First-principles data

ZnNiSb$_2$S$_5$ (P2/c) was studied in r2SCAN+rVV10, where its total magnetic moment per atom equals 0.00 μB per atom.

Within r2SCAN+rVV10, Ni$_2$MoS$_5$ (P3m1) is found to have a largest site-resolved magnetic moment of 0.90 μB, a saturation magnetization of 0.01 T and a spin polarization ratio at the Fermi energy (absolute value) of 38 %.

Within r2SCAN+rVV10, MnSc$_2$HfSe$_6$ (R3) is found to have a mean atomic volume of 23.6 A^3/atom.

Ba$_5$(BO$_3$)$_3$Br (C222$_1$) was studied in r²SCAN, where its calculated electronic band gap equals 4.39 eV.